We ran r²SCAN on S substituting for Si at the metastable form of the coincidence interface of Si-terminated NiSi2(111) with N-terminated TiN(111) (substituting for Si 1.9 Å from the interface plane, one solute atom per 0.88 nm², matched at 7:12 surface cells, rotated by 10.9°, TiN strained by -2.8% and -2.8%) (remark: not checked against measurements; an idealized interface, with no sites tried inside the TiN; the clean interface may be only metastable) and found that its solute segregation energy, referenced to a substitutional site in bulk NiSi2 (negative values favour segregation) is -1.27 eV.

When an intermediate complex in the ligand exchange RhF6 + SiH2Cl2 → RhClF5 + SiH2ClF in the gas phase (quartet, whose only reacting bonds are the old Rh-F and the new Si-F, off the path) is calculated with ωB97X-D3(BJ), the entropy minus the summed entropies of the isolated reactants, all at 1 bar and 298 K is -113.5 J/(mol K), the sum of Hirshfeld atomic charges Σq over the fragment from reactant 1 is -0.25 e and the excess of spin-up over spin-down electrons on the first reactant's atoms is 2.00.